DFT results

r2SCAN+rVV10 predicts that Y4Ni4I (space group P-3m1) has an energy of formation of -0.50 eV per atom.
PBE predicts that hexagonal MgRh6As4 (space group P-6m2, No. 187) has an energy of formation of -0.52 eV per atom.
r²SCAN gives monoclinic Cs2Ag2GeS4 (space group P2/c, No. 13) an energy of formation of -0.77 eV per atom.
r²SCAN predicts that L12 Zr3Al has an energy of formation of -0.31 eV per atom.
r2SCAN+rVV10 gives monoclinic KTlO (space group C2/m, No. 12) an energy of formation of -1.13 eV per atom.
r²SCAN predicts that orthorhombic Cu7Sn2S8 (space group Amm2, No. 38) has an energy of formation of -0.37 eV per atom.
r²SCAN predicts that CeFeCoGe2 (space group I-4m2) has an energy of formation of -0.45 eV per atom.
r²SCAN predicts that orthorhombic RbKSr2F6 (space group Pmc21, No. 26) has an energy of formation of -3.65 eV per atom.